Calculated properties

Ga₃Ag₄ in R3̄, #148 by r2SCAN -> width of the hyperbolic frequency range 0.00 eV, mean ε2 over 800–2500 nm (interband only, no Drude term) 73
Pt₂RhMgB in P4/mmm, #123 by r2SCAN -> bare plasma frequency ωpl 1.23 eV, rms band velocity at the Fermi level 3.48 ×10⁵ m/s, electrical resistivity times electron MFP 133 ×10⁻¹⁶ Ω m², minimum plasma energy ħω_p 1.20 eV, largest principal value of ωp 1.28 eV, ρλ along the most favorable axis 101 ×10⁻¹⁶ Ω m²
BiK₂Rb₄As in P6̄m2, #187 by r2SCAN+rVV10 -> mh* (ab plane) 2.9 m0, hole mass parallel to the c-axis 3.7 m0
Au₃AgMg₂ in P4/mmm, #123 by r2SCAN -> average atomic basin volume of magnesium from Bader analysis 5.6 Å3, average atomic basin volume of silver from Bader analysis 16.6 Å3, average atomic basin volume of gold from Bader analysis 25.7 Å3
Pt₂ThGe₂ in P4/nmm, #129 by HSE06 -> calculated band gap 0.00 eV
barium cadmium pyrophosphate in P1̄, #2 by r2SCAN -> average atomic basin volume of barium from Bader analysis 23.8 Å3, average atomic basin volume of cadmium from Bader analysis 14.6 Å3, average atomic basin volume of phosphorus from Bader analysis 2.8 Å3, average atomic basin volume of oxygen from Bader analysis 15.1 Å3
Ga₅Sc₃ in Pnma, #62 by r2SCAN -> cell volume per atom 18.0 Å³/atom
Yb(BH4)2 in P42/m by r2SCAN -> calculated smallest direct band-gap energy Eg,dir 1.13 eV, calculated band gap with SOC 0.61 eV
In₉HfLa₂ in P4/mmm, #123 by r2SCAN -> width of the hyperbolic frequency range 0.00 eV, mean ε2 over 800–2500 nm (interband only, no Drude term) 47
BiYbCl₆ in C2, #5 by r2SCAN+rVV10 -> electron effective mass for density of states calculations 19 m0, NC (300 K) 2.1e+21 cm⁻³, CB1–CB2 separation within the CBM spin channel 4.09 eV, effective mass of a hole (m*h) 4.4 m0, in-plane mh* 4.5 m0, density of states effective mass of holes 7.5 m0
HgP2 in R3m by GW (G0W0 from r2SCAN) -> calculated band gap 1.10 eV
V2AuGa in P4/nmm by r2SCAN -> Ga 4p orbital occupancy per atom 2.5, centre of gravity of the occupied Ga 4p states with respect to the Fermi energy -3.09 eV
GaNaH₃BP₂O₁₀ in C2/c, #15 by r2SCAN -> E_form -2.10 eV per atom
Sc4AgIn in C2/m by r2SCAN -> electron count per formula unit in the interstitial region 0.21
ZnSr₂As₂ in Ibam, #72 by r2SCAN+rVV10 shifted to the HSE06 gap -> long-wavelength refractive index 2.95, ε∞ 8.69, index of refraction at 589 nm 3.52, optical birefringence (λ → ∞) 0.146, optical birefringence at 589 nm 0.238, photon energy at which the direct absorption coefficient reaches 1 μm⁻¹ 1.64 eV
GaCuTi in Imma, #74 by r2SCAN -> cell volume per atom 14.2 Å³/atom
V6BP2 in P-62m by r2SCAN -> bare Drude plasma energy 2.21 eV, lowest of the three principal unscreened plasma energies 2.12 eV, lowest plasmon energy 10.06 eV, plasmonic quality factor −ε1/ε2 at 633 nm 0.08, fraction of incident sunlight absorbed by an opaque specimen 40 %, luminous transmittance of a 10 nm thick film 17 %
ScY₂P₃ in P3̄m1, #164 by r2SCAN -> mean Bader charge on yttrium atoms 1.84 e, mean Bader charge on scandium atoms 1.74 e, mean Bader charge on phosphorus atoms -1.81 e
MgAu6Ge in I4/mmm by r2SCAN -> Au 5d orbital occupancy per atom 9.7, centre of gravity of the occupied Au 5d states with respect to the Fermi energy -4.45 eV, Ge 4s orbital occupancy per atom 1.9, centre of gravity of the occupied Ge 4s states with respect to the Fermi energy -7.84 eV, Ge 4p orbital occupancy per atom 2.9, centre of gravity of the occupied Ge 4p states with respect to the Fermi energy -4.10 eV
Tl2CdBr8 in C2/m by r2SCAN+rVV10 -> conduction-band effective mass 0.41 m0
C6H6BFO2 in P21/c by r2SCAN+rVV10 -> conduction-band effective mass 5.80 m0
Sb₂F₁₃ in P1̄, #2, 121Sb Mössbauer spectrum by r2SCAN+rVV10 -> Sb isomer shift δ (vs. InSb) 9.68 mm/s, quadrupole coupling eQV_zz at the Sb site -4.59 mm/s, EFG Vzz (Sb) 10.5 ×10²¹ V/m², EFG asymmetry parameter η at the Sb site 0.19
Ga₃In₂Ca₃ in Cmcm, #63 by r2SCAN -> volume-normalised absorption cross-section of a small spherical particle in water over 400–700 nm 13 μm²/μm³, volume-normalised absorption cross-section of a small spherical particle in water over 700–1350 nm 4.2 μm²/μm³
AgNaRbSb in P2₁/m, #11 by r2SCAN+rVV10 shifted to the HSE06 gap -> calculated optical absorption onset relative to Eg 0.49 eV, photon energy at which the direct absorption coefficient reaches 10 μm⁻¹ 2.18 eV, absorption coefficient at 589 nm from direct transitions 9.7 per μm, ideal solar conversion efficiency of a 0.5 micron thick PV cell without phonon-assisted absorption 19.2 %